Relaxed structures from a DFT study of Zr(NEtMe)4 adsorbed on Si(100)-(2×1), with one NH2 and one H on each dimer, and every NH2 on the same side of the row

They can include metastable forms and reference structures, such as a clean host or a free molecule. Learned potentials proposed many of the starting structures, and made any amorphous part.

A slab (C12H88N12Si112Zr), relaxed in r2SCAN+rVV10 with the first 64 atoms held:
225
Lattice="15.3747 0 0 0 15.3747 0 0 0 35" pbc="T T F"
H 1.139 0 5.006
H 2.704 0 5.006
H 4.983 0 5.006
H 6.548 0 5.006
H 8.827 0 5.006
H 10.392 0 5.006
H 12.671 0 5.006
H 14.235 0 5.006
H 1.137 3.844 5
H 2.707 3.844 5
H 4.98 3.844 5
H 6.551 3.844 5
H 8.824 3.844 5
H 10.395 3.844 5
H 12.668 3.844 5
H 14.238 3.844 5
H 1.139 7.687 5.006
H 2.704 7.687 5.006
H 4.983 7.687 5.006
H 6.548 7.687 5.006
H 8.827 7.687 5.006
H 10.392 7.687 5.006
H 12.671 7.687 5.006
H 14.235 7.687 5.006
H 1.137 11.531 5
H 2.707 11.531 5
H 4.98 11.531 5
H 6.551 11.531 5
H 8.824 11.531 5
H 10.395 11.531 5
H 12.668 11.531 5
H 14.238 11.531 5
Si 0 0 5.928
Si 3.844 0 5.928
Si 7.687 0 5.928
Si 11.531 0 5.928
Si 0 3.844 5.928
Si 3.844 3.844 5.928
Si 7.687 3.844 5.928
Si 11.531 3.844 5.928
Si 0 7.687 5.928
Si 3.844 7.687 5.928
Si 7.687 7.687 5.928
Si 11.531 7.687 5.928
Si 0 11.531 5.928
Si 3.844 11.531 5.928
Si 7.687 11.531 5.928
Si 11.531 11.531 5.928
Si 0 1.922 7.287
Si 3.844 1.922 7.287
Si 7.687 1.922 7.287
Si 11.531 1.922 7.287
Si 0 5.766 7.287
Si 3.844 5.766 7.287
Si 7.687 5.766 7.287
Si 11.531 5.766 7.287
Si 0 9.609 7.287
Si 3.844 9.609 7.287
Si 7.687 9.609 7.287
Si 11.531 9.609 7.287
Si 0 13.453 7.287
Si 3.844 13.453 7.287
Si 7.687 13.453 7.287
Si 11.531 13.453 7.287
Si 1.923 1.954 8.645
Si 5.764 1.954 8.645
Si 9.611 1.955 8.641
Si 13.453 1.957 8.644
Si 1.923 5.734 8.646
Si 5.764 5.734 8.644
Si 9.61 5.736 8.642
Si 13.453 5.735 8.645
Si 1.923 9.643 8.646
Si 5.766 9.64 8.645
Si 9.61 9.644 8.645
Si 13.452 9.64 8.644
Si 1.924 13.421 8.647
Si 5.763 13.42 8.645
Si 9.611 13.416 8.641
Si 13.452 13.421 8.644
Si 1.925 0.002 9.925
Si 5.76 -0.001 9.921
Si 13.452 0.003 9.917
Si 1.922 7.688 9.922
Si 5.766 7.686 9.922
Si 9.613 7.689 9.919
Si 13.455 7.688 9.923
Si 9.619 15.371 9.909
Si 1.923 3.843 10.085
Si 5.761 3.843 10.083
Si 9.613 3.845 10.077
Si 13.454 3.845 10.084
Si 1.923 11.532 10.088
Si 5.766 11.53 10.085
Si 9.608 11.532 10.087
Si 13.449 11.53 10.082
Si 11.533 -0.001 11.239
Si 0.002 7.682 11.243
Si 3.844 7.681 11.241
Si 7.692 7.683 11.235
Si 11.532 7.685 11.241
Si 7.696 15.355 11.215
Si 15.373 15.368 11.233
Si 3.844 15.369 11.255
Si 0.002 3.839 11.485
Si 3.842 3.833 11.491
Si 7.69 3.835 11.468
Si 11.531 3.838 11.482
Si 3.849 11.52 11.488
Si 7.686 11.521 11.488
Si 11.53 11.525 11.488
Si 15.368 11.517 11.479
Si 0.01 1.809 12.721
Si 7.706 1.796 12.685
Si 11.539 1.815 12.731
Si 0.003 5.864 12.733
Si 3.836 5.861 12.729
Si 7.694 5.858 12.713
Si 11.531 5.864 12.727
Si 0.022 9.498 12.735
Si 3.867 9.494 12.736
Si 7.708 9.494 12.734
Si 11.551 9.499 12.735
Si 3.84 13.547 12.737
Si 15.368 13.547 12.713
Si 7.692 13.557 12.724
Si 11.529 13.558 12.73
Si 3.828 1.81 12.754
Si 5.787 1.246 13.939
Si 5.771 6.468 13.92
Si 9.606 6.478 13.941
Si 13.451 6.482 13.943
Si 1.906 14.164 13.929
Si 5.771 14.175 13.944
Si 9.609 14.183 13.947
Si 13.454 14.175 13.941
Si 1.906 1.227 14.004
Si 9.619 1.234 13.978
Si 13.477 1.218 13.973
Si 1.92 6.48 13.954
Si 1.954 8.896 13.978
Si 5.797 8.884 13.977
Si 9.639 8.894 13.976
Si 13.484 8.898 13.976
H 5.792 5.899 15.301
H 9.603 5.938 15.338
H 13.449 5.944 15.341
H 1.869 13.579 15.307
H 5.798 13.568 15.31
H 9.616 13.615 15.334
H 13.457 13.637 15.34
H 5.382 2.999 15.438
H 1.916 5.95 15.353
N 5.89 2.117 15.514
N 13.641 1.804 15.609
N 9.742 1.892 15.578
N 1.852 1.954 15.567
N 5.931 9.433 15.626
N 2.092 9.462 15.621
N 9.766 9.455 15.622
N 13.615 9.463 15.619
H 6.86 2.399 15.662
H 10.112 2.827 15.676
H 13.821 2.796 15.706
H 2.327 10.439 15.739
H 10.024 10.426 15.745
H 13.886 10.431 15.742
H 6.19 10.403 15.755
H 0.955 1.896 16.037
H 2.609 1.771 16.233
H 1.321 9.232 16.236
H 5.144 9.221 16.227
H 8.98 9.244 16.225
H 12.831 9.259 16.226
H 12.906 1.542 16.256
H 9.06 1.708 16.305
H 7.178 15.333 16.317
H 3.365 14.837 16.452
H 5.072 15.176 16.699
H 4.173 5.479 16.832
H 8.18 4.238 17.093
H 8.734 15.098 17.092
C 4.106 15.138 17.21
H 6.43 6.01 17.329
C 7.669 15.27 17.293
H 3.472 3.967 17.405
C 4.203 4.744 17.649
N 3.784 1.038 17.818
N 5.531 4.178 17.809
H 7.296 14.354 17.785
H 4.16 14.316 17.945
H 1.798 0.419 18.047
N 7.437 1.094 18.08
Zr 5.573 2.125 18.101
C 7.933 4.665 18.069
C 6.516 5.205 18.076
H 10.226 0.682 18.282
H 8.652 5.457 18.284
H 1.745 2.881 18.372
H 9.891 2.398 18.524
C 2.591 0.904 18.642
H 3.852 5.257 18.56
H 8.06 3.881 18.82
C 9.78 1.406 18.967
H 6.31 5.683 19.051
C 2.07 2.223 19.181
C 8.311 1.103 19.256
H 2.788 0.216 19.482
H 8.25 0.129 19.772
H 1.216 2.051 19.838
H 2.843 2.739 19.754
H 10.357 1.381 19.894
H 7.933 1.846 19.962
H 5.427 0.211 20.177
N 5.408 2.313 20.151
H 4.986 4.326 20.397
C 5.372 1.057 20.874
C 5.252 3.464 21.015
H 7.33 4.058 21.17
H 4.44 0.947 21.448
H 6.209 0.937 21.576
H 4.408 3.299 21.707
C 6.497 3.81 21.832
H 6.806 2.978 22.468
H 6.308 4.67 22.478

A slab (C12H88N12Si112Zr), relaxed in r2SCAN+rVV10 with the first 64 atoms held:
225
Lattice="15.3747 0 0 0 15.3747 0 0 0 35" pbc="T T F"
H 1.139 0 5.006
H 2.704 0 5.006
H 4.983 0 5.006
H 6.548 0 5.006
H 8.827 0 5.006
H 10.392 0 5.006
H 12.671 0 5.006
H 14.235 0 5.006
H 1.137 3.844 5
H 2.707 3.844 5
H 4.98 3.844 5
H 6.551 3.844 5
H 8.824 3.844 5
H 10.395 3.844 5
H 12.668 3.844 5
H 14.238 3.844 5
H 1.139 7.687 5.006
H 2.704 7.687 5.006
H 4.983 7.687 5.006
H 6.548 7.687 5.006
H 8.827 7.687 5.006
H 10.392 7.687 5.006
H 12.671 7.687 5.006
H 14.235 7.687 5.006
H 1.137 11.531 5
H 2.707 11.531 5
H 4.98 11.531 5
H 6.551 11.531 5
H 8.824 11.531 5
H 10.395 11.531 5
H 12.668 11.531 5
H 14.238 11.531 5
Si 0 0 5.928
Si 3.844 0 5.928
Si 7.687 0 5.928
Si 11.531 0 5.928
Si 0 3.844 5.928
Si 3.844 3.844 5.928
Si 7.687 3.844 5.928
Si 11.531 3.844 5.928
Si 0 7.687 5.928
Si 3.844 7.687 5.928
Si 7.687 7.687 5.928
Si 11.531 7.687 5.928
Si 0 11.531 5.928
Si 3.844 11.531 5.928
Si 7.687 11.531 5.928
Si 11.531 11.531 5.928
Si 0 1.922 7.287
Si 3.844 1.922 7.287
Si 7.687 1.922 7.287
Si 11.531 1.922 7.287
Si 0 5.766 7.287
Si 3.844 5.766 7.287
Si 7.687 5.766 7.287
Si 11.531 5.766 7.287
Si 0 9.609 7.287
Si 3.844 9.609 7.287
Si 7.687 9.609 7.287
Si 11.531 9.609 7.287
Si 0 13.453 7.287
Si 3.844 13.453 7.287
Si 7.687 13.453 7.287
Si 11.531 13.453 7.287
Si 1.921 1.955 8.643
Si 5.766 1.954 8.645
Si 9.61 1.957 8.643
Si 13.453 1.957 8.645
Si 1.922 5.734 8.643
Si 5.767 5.734 8.644
Si 9.609 5.735 8.645
Si 13.454 5.734 8.646
Si 1.923 9.64 8.644
Si 5.766 9.642 8.646
Si 9.609 9.644 8.644
Si 13.453 9.641 8.645
Si 1.92 13.416 8.641
Si 5.767 13.42 8.644
Si 9.608 13.423 8.646
Si 13.454 13.422 8.646
Si 9.609 0.005 9.921
Si 13.455 0.004 9.921
Si 1.922 7.687 9.921
Si 5.767 7.687 9.921
Si 9.614 7.69 9.919
Si 13.455 7.688 9.923
Si 1.912 15.371 9.91
Si 5.769 15.373 9.919
Si 1.919 3.845 10.081
Si 5.768 3.843 10.082
Si 9.612 3.844 10.084
Si 13.456 3.844 10.087
Si 1.922 11.529 10.083
Si 5.766 11.533 10.087
Si 9.606 11.533 10.084
Si 13.452 11.531 10.084
Si 7.689 0.002 11.244
Si 0.003 7.681 11.242
Si 3.844 7.68 11.239
Si 7.692 7.688 11.235
Si 11.534 7.684 11.242
Si 0 15.372 11.243
Si 3.834 15.351 11.217
Si 11.532 15.368 11.236
Si 0.004 3.837 11.49
Si 3.843 3.833 11.473
Si 7.69 3.834 11.484
Si 11.533 3.841 11.485
Si 0.002 11.519 11.481
Si 3.843 11.518 11.486
Si 7.686 11.528 11.489
Si 11.527 11.521 11.481
Si 0.008 1.812 12.741
Si 3.823 1.791 12.688
Si 7.708 1.812 12.746
Si 11.54 1.811 12.721
Si -0.002 5.864 12.735
Si 3.84 5.856 12.723
Si 7.696 5.865 12.716
Si 11.536 5.867 12.732
Si 0.023 9.498 12.732
Si 3.866 9.493 12.735
Si 7.709 9.499 12.734
Si 11.554 9.5 12.733
Si 11.533 13.55 12.72
Si 15.37 13.548 12.72
Si 3.837 13.551 12.725
Si 7.693 13.562 12.733
Si 5.747 1.244 13.93
Si 1.923 6.479 13.945
Si 5.769 6.472 13.919
Si 9.609 6.485 13.94
Si 1.913 14.165 13.942
Si 5.761 14.176 13.937
Si 9.621 14.175 13.948
Si 13.453 14.177 13.929
Si 1.921 1.215 13.997
Si 9.644 1.231 14.002
Si 13.455 1.233 13.973
Si 13.453 6.484 13.953
Si 1.953 8.896 13.977
Si 5.798 8.888 13.974
Si 9.64 8.9 13.974
Si 13.485 8.899 13.975
H 1.927 5.94 15.344
H 5.784 5.911 15.304
H 9.607 5.951 15.338
H 1.892 13.59 15.324
H 5.766 13.567 15.302
H 9.641 13.579 15.321
H 13.452 13.632 15.326
H 13.452 5.956 15.351
N 13.441 1.971 15.54
N 5.648 2.103 15.511
H 6.215 2.95 15.485
N 1.831 1.836 15.616
N 9.826 1.9 15.599
H 4.689 2.436 15.618
H 10.18 2.848 15.637
N 5.931 9.436 15.624
N 2.086 9.462 15.62
N 9.767 9.463 15.619
N 13.622 9.469 15.617
H 1.543 2.801 15.715
H 2.345 10.433 15.738
H 10.033 10.431 15.744
H 13.859 10.447 15.732
H 6.192 10.405 15.755
H 7.281 0.037 16.127
H 12.607 1.842 16.1
H 14.272 1.862 16.108
H 5.146 9.222 16.228
H 12.85 9.242 16.232
H 1.299 9.256 16.225
H 8.981 9.255 16.223
H 2.557 1.621 16.306
H 9.075 1.797 16.276
H 3.417 14.845 16.523
H 5.135 15.151 16.738
H 8.369 4.119 16.781
H 8.844 15.106 16.882
H 4.401 5.405 16.967
C 7.772 15.225 17.088
H 6.73 5.922 17.271
C 4.178 15.136 17.267
H 7.411 14.249 17.446
H 3.743 3.952 17.725
N 5.841 4.11 17.84
C 8.268 4.519 17.793
C 4.522 4.717 17.817
N 3.895 1.044 17.885
H 9.036 5.282 17.933
N 7.535 0.944 18.012
C 6.883 5.103 17.992
H 4.229 14.312 18
Zr 5.753 2.059 18.129
H 1.908 0.457 18.198
H 1.909 2.91 18.539
H 8.465 3.707 18.497
H 9.537 1.234 18.605
H 4.306 5.289 18.734
C 2.736 0.921 18.759
H 6.818 5.572 18.99
C 8.559 0.985 19.054
H 9.092 14.25 19.223
C 2.262 2.244 19.33
H 2.957 0.225 19.586
H 8.312 1.793 19.746
C 8.716 15.063 19.847
H 3.067 2.745 19.871
H 1.433 2.081 20.021
N 5.659 2.264 20.182
H 5.422 0.176 20.257
H 7.762 14.75 20.274
H 5.48 4.316 20.424
H 9.427 15.206 20.664
C 5.49 1.036 20.934
C 5.688 3.435 21.035
H 7.819 3.818 21.038
H 4.566 1.054 21.534
H 6.324 0.833 21.621
H 4.879 3.37 21.783
C 7.017 3.645 21.759
H 7.288 2.779 22.366
H 6.965 4.512 22.422

A slab (C12H88N12Si112Zr), relaxed in r2SCAN+rVV10 with the first 64 atoms held:
225
Lattice="15.3747 0 0 0 15.3747 0 0 0 35" pbc="T T F"
H 1.139 0 5.006
H 2.704 0 5.006
H 4.983 0 5.006
H 6.548 0 5.006
H 8.827 0 5.006
H 10.392 0 5.006
H 12.671 0 5.006
H 14.235 0 5.006
H 1.137 3.844 5
H 2.707 3.844 5
H 4.98 3.844 5
H 6.551 3.844 5
H 8.824 3.844 5
H 10.395 3.844 5
H 12.668 3.844 5
H 14.238 3.844 5
H 1.139 7.687 5.006
H 2.704 7.687 5.006
H 4.983 7.687 5.006
H 6.548 7.687 5.006
H 8.827 7.687 5.006
H 10.392 7.687 5.006
H 12.671 7.687 5.006
H 14.235 7.687 5.006
H 1.137 11.531 5
H 2.707 11.531 5
H 4.98 11.531 5
H 6.551 11.531 5
H 8.824 11.531 5
H 10.395 11.531 5
H 12.668 11.531 5
H 14.238 11.531 5
Si 0 0 5.928
Si 3.844 0 5.928
Si 7.687 0 5.928
Si 11.531 0 5.928
Si 0 3.844 5.928
Si 3.844 3.844 5.928
Si 7.687 3.844 5.928
Si 11.531 3.844 5.928
Si 0 7.687 5.928
Si 3.844 7.687 5.928
Si 7.687 7.687 5.928
Si 11.531 7.687 5.928
Si 0 11.531 5.928
Si 3.844 11.531 5.928
Si 7.687 11.531 5.928
Si 11.531 11.531 5.928
Si 0 1.922 7.287
Si 3.844 1.922 7.287
Si 7.687 1.922 7.287
Si 11.531 1.922 7.287
Si 0 5.766 7.287
Si 3.844 5.766 7.287
Si 7.687 5.766 7.287
Si 11.531 5.766 7.287
Si 0 9.609 7.287
Si 3.844 9.609 7.287
Si 7.687 9.609 7.287
Si 11.531 9.609 7.287
Si 0 13.453 7.287
Si 3.844 13.453 7.287
Si 7.687 13.453 7.287
Si 11.531 13.453 7.287
Si 1.921 1.955 8.643
Si 5.768 1.955 8.649
Si 9.607 1.957 8.648
Si 13.454 1.956 8.643
Si 1.921 5.735 8.642
Si 5.768 5.732 8.647
Si 9.607 5.732 8.646
Si 13.453 5.734 8.643
Si 1.921 9.642 8.642
Si 5.767 9.641 8.646
Si 9.608 9.639 8.645
Si 13.454 9.64 8.643
Si 1.919 13.418 8.638
Si 5.769 13.424 8.646
Si 9.606 13.426 8.646
Si 13.455 13.418 8.64
Si 5.779 0.002 9.928
Si 9.597 0.004 9.929
Si 1.92 7.689 9.917
Si 5.767 7.686 9.924
Si 9.606 7.685 9.924
Si 13.452 7.687 9.921
Si 1.917 15.37 9.909
Si 13.459 15.373 9.912
Si 1.921 3.847 10.08
Si 5.776 3.844 10.091
Si 9.601 3.846 10.091
Si 13.453 3.846 10.082
Si 1.921 11.532 10.079
Si 5.766 11.533 10.083
Si 9.609 11.532 10.078
Si 13.457 11.53 10.079
Si 0 7.683 11.238
Si 3.841 7.685 11.235
Si 7.687 7.677 11.249
Si 11.531 7.68 11.239
Si 0.003 15.369 11.237
Si 3.84 15.353 11.216
Si 11.535 15.364 11.218
Si 7.688 0.012 11.278
Si 0 3.837 11.482
Si 3.845 3.842 11.473
Si 7.69 3.831 11.514
Si 11.529 3.837 11.479
Si 0.002 11.524 11.482
Si 3.839 11.525 11.477
Si 7.689 11.526 11.479
Si 11.534 11.517 11.471
Si 0.019 1.811 12.729
Si 3.851 1.8 12.68
Si 11.552 1.801 12.703
Si -0.001 5.864 12.727
Si 3.84 5.867 12.723
Si 11.53 5.862 12.73
Si 0.021 9.499 12.73
Si 3.86 9.504 12.723
Si 7.708 9.504 12.725
Si 11.553 9.499 12.727
Si 3.85 13.55 12.721
Si 7.685 13.543 12.74
Si 11.544 13.545 12.703
Si 0.006 13.552 12.728
Si 7.707 1.82 12.802
Si 7.681 5.865 12.755
Si 1.92 6.485 13.94
Si 5.746 6.507 13.944
Si 9.614 6.494 13.949
Si 13.452 6.485 13.941
Si 9.628 14.143 13.928
Si 1.93 14.175 13.939
Si 5.763 14.184 13.941
Si 13.452 14.17 13.932
Si 1.96 1.217 13.957
Si 5.736 1.247 13.976
Si 9.676 1.184 13.992
Si 13.474 1.21 13.956
Si 1.953 8.901 13.971
Si 5.792 8.917 13.962
Si 9.638 8.91 13.97
Si 13.482 8.901 13.97
H 1.925 5.946 15.339
H 13.458 5.952 15.342
H 1.931 13.645 15.341
H 5.732 13.626 15.332
H 9.671 13.578 15.316
H 13.441 13.632 15.332
H 5.693 6.019 15.353
H 9.649 5.978 15.355
N 5.516 2.01 15.501
N 9.954 1.697 15.631
N 2.132 1.817 15.594
N 13.571 1.799 15.595
N 2.084 9.473 15.614
N 5.925 9.488 15.607
N 9.761 9.488 15.614
N 13.607 9.473 15.615
H 2.271 2.818 15.67
H 13.874 2.76 15.688
H 2.34 10.446 15.725
H 13.866 10.446 15.725
H 6.162 10.467 15.715
H 10.026 10.46 15.717
H 10.156 2.679 15.771
H 7.199 4.21 15.795
H 4.612 1.895 15.944
H 12.722 1.677 16.137
H 1.398 1.545 16.238
H 6.249 2.173 16.183
H 1.294 9.271 16.215
H 5.138 9.275 16.209
H 8.953 9.307 16.199
H 12.811 9.277 16.209
H 9.34 1.369 16.377
H 8.058 14.794 16.5
H 11.745 4.129 16.7
H 8.7 4.152 16.729
C 7.633 4.388 16.79
H 5.1 4.079 17.041
H 7.552 5.467 16.991
H 6.697 0.275 17.208
C 7.602 15.09 17.462
H 13.278 3.982 17.576
C 12.222 4.242 17.678
H 6.445 13.282 17.652
N 6.977 3.589 17.819
H 10.373 15.07 17.794
C 5.609 4.037 18.015
H 12.175 5.297 17.95
N 8.486 0.603 18.195
C 7.208 13.822 18.215
H 11.704 2.302 18.445
H 5.606 5.072 18.398
H 8.055 13.148 18.352
H 10.031 5.68 18.5
H 4.805 2.113 18.582
C 9.731 15.37 18.636
C 11.564 3.35 18.729
Zr 8.378 2.527 18.93
N 10.147 3.584 18.918
C 4.835 3.139 18.96
H 3.806 3.487 19.067
H 10.313 0.716 19.232
H 6.802 14.065 19.2
C 9.829 4.952 19.296
H 9.578 14.496 19.281
H 8.757 5.05 19.529
H 12.098 3.49 19.684
H 5.295 3.126 19.949
H 10.378 5.267 20.196
H 6.372 0.872 20.305
N 7.755 2.319 20.882
C 6.835 1.245 21.226
H 8.286 15.023 21.346
H 8.845 3.903 21.718
H 6.01 1.646 21.837
C 7.484 0.071 21.954
C 8.209 3.072 22.032
H 6.75 14.66 22.149
H 7.361 3.494 22.593
H 8.796 2.466 22.734
H 7.906 0.374 22.913

A slab (C12H88N12Si112Zr), relaxed in r2SCAN+rVV10 with the first 64 atoms held:
225
Lattice="15.3747 0 0 0 15.3747 0 0 0 35" pbc="T T F"
H 1.139 0 5.006
H 2.704 0 5.006
H 4.983 0 5.006
H 6.548 0 5.006
H 8.827 0 5.006
H 10.392 0 5.006
H 12.671 0 5.006
H 14.235 0 5.006
H 1.137 3.844 5
H 2.707 3.844 5
H 4.98 3.844 5
H 6.551 3.844 5
H 8.824 3.844 5
H 10.395 3.844 5
H 12.668 3.844 5
H 14.238 3.844 5
H 1.139 7.687 5.006
H 2.704 7.687 5.006
H 4.983 7.687 5.006
H 6.548 7.687 5.006
H 8.827 7.687 5.006
H 10.392 7.687 5.006
H 12.671 7.687 5.006
H 14.235 7.687 5.006
H 1.137 11.531 5
H 2.707 11.531 5
H 4.98 11.531 5
H 6.551 11.531 5
H 8.824 11.531 5
H 10.395 11.531 5
H 12.668 11.531 5
H 14.238 11.531 5
Si 0 0 5.928
Si 3.844 0 5.928
Si 7.687 0 5.928
Si 11.531 0 5.928
Si 0 3.844 5.928
Si 3.844 3.844 5.928
Si 7.687 3.844 5.928
Si 11.531 3.844 5.928
Si 0 7.687 5.928
Si 3.844 7.687 5.928
Si 7.687 7.687 5.928
Si 11.531 7.687 5.928
Si 0 11.531 5.928
Si 3.844 11.531 5.928
Si 7.687 11.531 5.928
Si 11.531 11.531 5.928
Si 0 1.922 7.287
Si 3.844 1.922 7.287
Si 7.687 1.922 7.287
Si 11.531 1.922 7.287
Si 0 5.766 7.287
Si 3.844 5.766 7.287
Si 7.687 5.766 7.287
Si 11.531 5.766 7.287
Si 0 9.609 7.287
Si 3.844 9.609 7.287
Si 7.687 9.609 7.287
Si 11.531 9.609 7.287
Si 0 13.453 7.287
Si 3.844 13.453 7.287
Si 7.687 13.453 7.287
Si 11.531 13.453 7.287
Si 1.923 1.955 8.645
Si 5.765 1.955 8.648
Si 9.609 1.957 8.644
Si 13.453 1.959 8.641
Si 1.923 5.732 8.645
Si 5.766 5.731 8.647
Si 9.608 5.733 8.646
Si 13.453 5.735 8.644
Si 1.922 9.642 8.643
Si 5.766 9.64 8.644
Si 9.609 9.643 8.643
Si 13.453 9.64 8.641
Si 1.923 13.421 8.644
Si 5.765 13.424 8.646
Si 9.608 13.424 8.645
Si 13.452 13.421 8.642
Si 1.924 0.001 9.921
Si 5.761 0.002 9.927
Si 9.606 0.005 9.923
Si 13.449 0.005 9.911
Si 1.921 7.688 9.919
Si 5.767 7.686 9.922
Si 9.611 7.689 9.919
Si 13.458 7.689 9.92
Si 1.927 3.842 10.088
Si 5.764 3.841 10.091
Si 9.606 3.842 10.088
Si 13.453 3.846 10.084
Si 1.92 11.531 10.081
Si 5.765 11.531 10.08
Si 9.61 11.533 10.081
Si 13.451 11.529 10.076
Si 11.532 0.003 11.234
Si 0.003 7.682 11.243
Si 3.842 7.681 11.235
Si 7.691 7.682 11.239
Si 11.535 7.688 11.234
Si 7.684 15.373 11.245
Si 15.369 15.366 11.224
Si 3.841 15.367 11.252
Si 0.003 3.842 11.482
Si 3.845 3.828 11.498
Si 7.685 3.831 11.494
Si 11.53 3.836 11.483
Si 3.844 11.521 11.477
Si 7.688 11.521 11.477
Si 11.534 11.524 11.477
Si 15.369 11.518 11.475
Si 0.009 1.808 12.709
Si 11.542 1.812 12.734
Si 0.005 5.865 12.736
Si 3.837 5.865 12.724
Si 7.693 5.863 12.73
Si 11.535 5.868 12.718
Si 0.023 9.499 12.732
Si 3.863 9.499 12.723
Si 7.71 9.501 12.729
Si 11.555 9.502 12.727
Si 3.837 13.542 12.729
Si 7.693 13.547 12.721
Si 15.37 13.548 12.706
Si 11.537 13.556 12.714
Si 3.846 1.8 12.757
Si 7.7 1.803 12.751
Si 5.761 6.495 13.917
Si 9.618 6.489 13.934
Si 13.451 6.485 13.94
Si 5.769 14.148 13.938
Si 1.905 14.163 13.925
Si 9.618 14.161 13.934
Si 13.456 14.173 13.935
Si 1.905 1.235 13.989
Si 5.78 1.205 13.993
Si 9.634 1.214 13.995
Si 13.481 1.216 13.968
Si 1.925 6.485 13.954
Si 1.956 8.9 13.973
Si 5.793 8.907 13.965
Si 9.643 8.903 13.97
Si 13.483 8.902 13.973
H 13.443 5.947 15.338
H 5.748 5.965 15.312
H 9.649 5.958 15.331
H 1.862 13.548 15.288
H 5.783 13.553 15.311
H 9.646 13.56 15.304
H 13.456 13.633 15.333
H 1.931 5.957 15.353
N 1.812 2.012 15.532
N 9.773 1.834 15.607
N 13.645 1.807 15.605
N 5.773 1.916 15.642
N 2.099 9.476 15.614
N 5.915 9.466 15.613
N 9.775 9.465 15.616
N 13.61 9.47 15.615
H 6.356 2.749 15.68
H 10.151 2.765 15.717
H 13.778 2.808 15.694
H 6.194 10.431 15.737
H 10.02 10.439 15.737
H 13.884 10.437 15.735
H 2.315 10.459 15.721
H 4.829 2.228 15.873
H 0.901 1.981 15.976
H 4.178 15.168 16.096
H 2.542 1.852 16.224
H 1.332 9.241 16.233
H 8.994 9.245 16.223
H 5.112 9.279 16.202
H 12.819 9.274 16.216
H 12.921 1.522 16.254
H 9.043 1.674 16.296
H 7.2 14.986 16.492
H 8.114 4.253 16.619
H 2.586 15.042 16.819
H 7.318 5.804 16.907
H 8.913 14.958 16.896
H 5 5.236 17.042
C 3.655 15.107 17.061
H 3.781 12.943 17.155
C 7.905 14.996 17.329
C 7.905 5.013 17.378
H 8.857 5.448 17.69
N 3.904 0.95 17.816
H 3.905 4.084 17.803
C 4.076 13.81 17.752
H 5.161 13.768 17.881
H 7.773 14.053 17.889
C 4.835 4.643 17.951
H 10.491 0.665 18.131
N 7.697 0.791 18.157
N 5.926 3.737 18.238
H 1.87 1.217 18.342
Zr 5.815 1.702 18.364
H 10.026 2.324 18.509
C 7.177 4.396 18.568
H 3.613 13.718 18.736
C 2.865 1.175 18.813
H 4.674 5.352 18.778
C 10.046 1.303 18.897
H 7.84 3.66 19.042
C 8.64 0.843 19.271
H 3.021 2.127 19.328
H 6.996 5.176 19.326
H 2.824 0.397 19.589
H 8.705 15.224 19.747
H 10.697 1.284 19.774
H 6.036 14.821 19.844
H 8.238 1.516 20.036
N 5.583 1.435 20.407
H 4.231 3.855 20.591
C 5.715 0.023 20.721
H 5.917 4.105 21.041
H 4.768 14.958 21.071
C 4.979 3.649 21.358
H 6.468 15.22 21.504
C 5.146 2.159 21.579
H 4.189 1.739 21.938
H 4.657 4.13 22.284
H 5.861 1.995 22.404
